Computed values

crystal	space group	theory	remark	energy of mixing from KCaAs and KCaP in the P4/nmm structure [meV/atom]
K4Ca4AsP3	I4mm, tetragonal	MS0	doubtful: it includes the strain energy of another functional's geometry	0.954